Calculated properties

substitutional Cl at the O site in a-InGaZnO with In:Ga:Zn = 2:1:1, per-site values, averaged by r2SCAN + transition-state theory (remark: a learned potential made the glass; not checked against measurements; a lower hop is often missed; one hop doesn't show how mobile it is) → log10 Γ for the lowest-barrier hop of Cl to another site, Γ in s⁻¹, q = +1, 100 °C -11.1, log10 Γ for the lowest-barrier hop of Cl to another site, Γ in s⁻¹, q = +1, 250 °C -4.2, log10 Γ for the lowest-barrier hop of Cl to another site, Γ in s⁻¹, q = +1, 400 °C -0.4
reaction [Ce(H$_3$SiO$_4$)(H$_2$O)$_7$]²⁺ + H$_3$SiO$_4$⁻ ⇌ [Ce(H$_3$SiO$_4$)$_2$(H$_2$O)$_6$]⁺ + H$_2$O in aqueous solution, ligand, in any protonation state: silicate by PBE0-D3(BJ)/SMD//B3LYP-D4 with 12 explicit outer waters (remark: the same calculation in ωB97M-V/SMD missed its lab check; the method's mean absolute error on like measurements is 3.3 log units) → log10 K$_{assoc}$ at T = 25 °C 2.9
reaction TiCpCl3(g) + 1/2 Si2Cl6(g) + 7/2 H2(g) → TiSi(s) + CpH(g) + 6 HCl(g) by optB88-vdW//rev-vdW-DF2 (remark: this method missed its lab check, putting depositions too far uphill) → reaction energy without zero-point or thermal corrections 5.94 eV, reaction free energy at 200 °C with each gas at 1 bar 4.49 eV, reaction free energy at 300 °C with each gas at 1 bar 4.18 eV, reaction free energy at 400 °C with each gas at 1 bar 3.89 eV
magnesium interstitial in amorphous SnO$_2$, total charge +2, sample mean over the set of cells by HSE06 on r2SCAN geometries (remark: not checked against measurements; a learned potential made the glass) → migration energy barrier to a distance of 10 Å, referenced to the lowest site 2.74 eV
WC (tungsten carbide) [P-6m2, No. 187], Sn dopant on a C site by PBEsol on r2SCAN geometries (remark: not checked against measurements) → Sn impurity formation energy, referenced to bulk Sn and diamond 9.67 eV
Al(CH$_3$)$_2$ adsorbed on F-precovered (13.0 nm⁻²) Al-terminated RuAl(100), periodic surface cell of 1.07 square nanometres by optB88-vdW//rev-vdW-DF2 (remark: the same calculation in rev-vdW-DF2 missed its lab check on clean surfaces; the surface itself rearranges) → reaction energy of formation from solid aluminum, gaseous CH$_4$ and gaseous H$_2$ -1.33 eV
Au (gold) [Fm-3m, No. 225], Sc substituting for Au at the (111) coherent twin boundary by r2SCAN (VASP) (remark: not checked against measurements) → segregation energy at the site closest to the fault plane (negative = bound) 0.026 eV, minimum segregation energy among sites near the fault, negative if attractive -0.009 eV
polar orthorhombic HfO$_2$ (Pca2₁) with N on 3.12% of anion sites, charge-compensated by vacancies on 1.56% of O sites, (001) film, 0% biaxial strain, Hf$_{32}$O$_{61}$N$_2$ supercell, uniform switching with O crossing the cation planes via Pbcm by DFT (LDA) (remark: the same calculation in r2SCAN+rVV10 missed its lab check; real films switch at far lower fields) → E$_c$ (intrinsic, max. path slope, forward) 21.5 MV/cm, theoretical intrinsic coercivity from the steepest slope of the polarization-reversal path, backward 20.7 MV/cm